* a-In–Ga–Zn–O with cation ratio In:Ga:Zn = 1:4:1, Ga atom (bonded to 4 O; 3.56 Å from the defect) at an O vacancy (charge +2; the missing O was bonded to 3 In and 1 Ga; nearest metals In at 2.4 Å, In at 2.5 Å, In at 2.5 Å, Ga at 2.5 Å and Ga at 3.2 Å): DFT-r2SCAN (remark: such values missed their lab check; a learned potential made the glass; includes a lasting rearrangement of the glass; the sign means little, as η is near 1) quadrupole coupling C_Q of ⁷¹Ga -18.0 MHz, field-gradient asymmetry η 0.98
* amorphous Ga2O3, Ga atom (bonded to 5 O; 2.67 Å from the defect) at interstitial H (charge -1; as a hydroxyl; nearest metals Ga at 2.4 Å, Ga at 2.6 Å, Ga at 2.6 Å, Ga at 2.7 Å and Ga at 2.8 Å): HSE06 on r2SCAN geometries (remark: such values missed their lab check; a learned potential made the glass; metals trap two of the electrons; includes a lasting rearrangement of the glass) quadrupole coupling C_Q of ⁷¹Ga -25.5 MHz
* amorphous Ga-Zn mixed oxide with a molar Ga-to-Zn ratio of 2:1, Ga atom (bonded to 4 O at 1.80 to 1.89 Å) (the higher in coupling of 2 such), defect-free, melt-quenched sample 3: DFT-r2SCAN (remark: such values missed their lab check; a learned potential made the glass) quadrupole coupling C_Q of ⁷¹Ga -15.8 MHz, field-gradient asymmetry η 0.47
* amorphous Ga-Zn mixed oxide with a molar Ga-to-Zn ratio of 5:1, Ga atom (bonded to 4 O; 1.96 Å from the defect) at an O vacancy (charge +2; the missing O was bonded to 2 Ga and 1 Zn; nearest metals Ga at 2.0 Å, Ga at 2.1 Å, Zn at 2.5 Å, Ga at 3.6 Å and Zn at 3.7 Å): LAK on r2SCAN geometries (remark: such values missed their lab check; a learned potential made the glass; the sign means little, as η is near 1) quadrupole coupling C_Q of ⁷¹Ga -24.3 MHz
* amorphous In-Ga mixed oxide with a molar In-to-Ga ratio of 1:5, Ga atom (with a share of the trapped electrons; neighbours O at 1.94, 2.00, 2.01 and 2.20 Å; nearest metal Ga at 2.54 Å; 3.38 Å from the defect) at interstitial H (charge -1; as a hydroxyl; nearest metals Ga at 2.4 Å, Ga at 2.5 Å, Ga at 2.5 Å, Ga at 2.7 Å and Ga at 2.8 Å): DFT-r2SCAN (remark: such values missed their lab check; a learned potential made the glass; metals trap two of the electrons, and in HSE06 such forms are almost never as stable as charge +1) quadrupole coupling C_Q of ⁷¹Ga -13.6 MHz, field-gradient asymmetry η 0.14
* amorphous In-Ga oxide (In:Ga = 1:2), Ga atom (bonded to 5 O at 1.87 to 2.06 Å), defect-free, quenched sample 5: HSE06 on r2SCAN geometries (remark: such values missed their lab check; a learned potential made the glass) quadrupole coupling C_Q of ⁷¹Ga -11.2 MHz
* amorphous Ga-Zn mixed oxide with a molar Ga-to-Zn ratio of 1:1, Ga atom (bonded to 5 O; 2.83 Å from the defect) at interstitial H (charge -1; as a hydroxyl; nearest metals Ga at 2.4 Å, Zn at 2.5 Å, Zn at 2.5 Å, Ga at 2.8 Å and Ga at 3.0 Å): HSE06 on r2SCAN geometries (remark: such values missed their lab check; a learned potential made the glass; metals trap two of the electrons) quadrupole coupling C_Q of ⁷¹Ga -15.8 MHz
* amorphous Ga-Zn mixed oxide with a molar Ga-to-Zn ratio of 1:2, Ga atom (bonded to 4 O at 1.80 to 1.92 Å), defect-free, melt-quenched sample 3: HSE06 on r2SCAN geometries (remark: such values missed their lab check; a learned potential made the glass) quadrupole coupling C_Q of ⁷¹Ga 19.4 MHz
* amorphous In-Ga mixed oxide with a molar In-to-Ga ratio of 1:1, Ga atom (bonded to 6 O; to 5 O without the defect; 3.95 Å from the defect) at interstitial H (charge -1; as H on metal; nearest metals In at 1.8 Å, In at 2.2 Å, In at 2.5 Å, Ga at 3.0 Å and Ga at 3.2 Å): HSE06 on r2SCAN geometries (remark: such values missed their lab check; a learned potential made the glass; usually not the lowest form at this charge) quadrupole coupling C_Q of ⁷¹Ga -24.5 MHz
* a-In–Ga–Zn–O with cation ratio In:Ga:Zn = 2:3:1, Ga atom (bonded to 4 O; 3.50 Å from the defect) at an O vacancy holding two H (charge +2; as one H on metal and a hydroxyl; the missing O was bonded to 1 In and 2 Ga; nearest metals Ga at 1.9 Å, In at 2.1 Å, Ga at 2.5 Å, In at 3.1 Å and Ga at 3.5 Å): HSE06 on r2SCAN geometries (remark: such values missed their lab check; a learned potential made the glass) quadrupole coupling C_Q of ⁷¹Ga -18.4 MHz
* a-In–Ga–Zn–O with cation ratio In:Ga:Zn = 3:2:1, Ga atom (neighbours O at 1.82, 1.84, 1.88 and 1.88 Å; nearest metal In at 3.26 Å; 2.66 Å from the defect) at interstitial H (charge +1; as a hydroxyl; nearest metals Ga at 2.3 Å, Zn at 2.5 Å, Ga at 2.7 Å, In at 2.7 Å and Ga at 3.0 Å): LAK on r2SCAN geometries (remark: such values missed their lab check; a learned potential made the glass) quadrupole coupling C_Q of ⁷¹Ga 16.0 MHz, field-gradient asymmetry η 0.61
* a-In–Ga–Zn–O with cation ratio In:Ga:Zn = 3:1:1, Ga atom (bonded to 5 O; 3.26 Å from the defect) at interstitial H (charge -1; as a hydroxyl; nearest metals Ga at 2.5 Å, In at 2.6 Å, In at 2.6 Å, Ga at 2.6 Å and In at 3.1 Å): HSE06 on r2SCAN geometries (remark: such values missed their lab check; a learned potential made the glass; metals trap two of the electrons, and in HSE06 such forms are almost never as stable as charge +1) quadrupole coupling C_Q of ⁷¹Ga -24.4 MHz
* amorphous In-Ga mixed oxide with a molar In-to-Ga ratio of 2:1, Ga atom (bonded to 5 O at 1.87 to 2.14 Å), defect-free, melt-quenched sample 8: DFT-r2SCAN (remark: such values missed their lab check; a learned potential made the glass) quadrupole coupling C_Q of ⁷¹Ga 15.4 MHz, field-gradient asymmetry η 0.55
* a-In–Ga–Zn–O with cation ratio In:Ga:Zn = 1:3:6, Ga atom (bonded to 4 O; 3.58 Å from the defect) at an O vacancy holding one H (charge -1; as H on metal; the missing O was bonded to 4 Zn; nearest metals Zn at 1.6 Å, Zn at 1.8 Å, Zn at 1.8 Å, Zn at 2.3 Å and Zn at 3.1 Å): HSE06 on r2SCAN geometries (remark: such values missed their lab check; a learned potential made the glass; metals trap two of the electrons, and in HSE06 such forms are almost never as stable as charge +1) quadrupole coupling C_Q of ⁷¹Ga 16.8 MHz